Calculations on amorphous indium tungsten zinc oxide (In:W:Zn = 3:1:2 in atomic ratio) with interstitial hydrogen (155-atom cell, configuration 3) with r²SCAN + transition-state theory (remark: a learned potential made the glass; the activation energy is too high, to judge by measurements on In-Ga-Zn oxides) yield an activation energy of the defect diffusion coefficient, charge +1, 100–400 °C of 1.21 eV and a log10 of the Arrhenius prefactor of the diffusivity in cm²/s for charge +1 between 100 and 400 °C of -1.7.
With HSE06 + transition-state theory with r²SCAN prefactors, we obtain for H_i in a-In-Si-O (In:Si = 14:1) (152-atom cell, configuration 2) (remark: a learned potential made the glass; the activation energy is too high, to judge by measurements on In-Ga-Zn oxides) an activation energy of the defect diffusion coefficient, charge +1, 100–400 °C of 1.09 eV and a log10 of the Arrhenius prefactor of the diffusivity in cm²/s for charge +1 between 100 and 400 °C of -2.0.
With HSE06 (relaxed in HSE06) + transition-state theory with r²SCAN prefactors, we obtain for H_i in a-In-W-O (In:W = 5:1) (165-atom cell, configuration 1) (remark: a learned potential made the glass; the activation energy is too high, to judge by measurements on In-Ga-Zn oxides) an activation energy of the defect diffusion coefficient, charge +1, 100–400 °C of 1.32 eV and a log10 of the Arrhenius prefactor of the diffusivity in cm²/s for charge +1 between 100 and 400 °C of -1.2.